{"formula": "Co2Zn2Ge", "sg": "P-3m1", "xc": "r2SCAN meta-GGA", "d ln μ/d ln V of the magnetic moment μ": 4.53, "hydrostatic bulk modulus [GPa]": 111}
{"formula": "V12RhGa3", "sg": "#47", "xc": "r2SCAN meta-GGA", "d ln μ/d ln V of the magnetic moment μ": 15.8, "hydrostatic bulk modulus [GPa]": 151}
{"formula": "VCrC", "sg": "P21212", "xc": "r2SCAN meta-GGA", "d ln μ/d ln V of the magnetic moment μ": 22.4}
{"formula": "Ti2V2Ni", "sg": "I4/mmm", "xc": "r2SCAN meta-GGA", "d ln μ/d ln V of the magnetic moment μ": 16.1, "hydrostatic bulk modulus [GPa]": 113}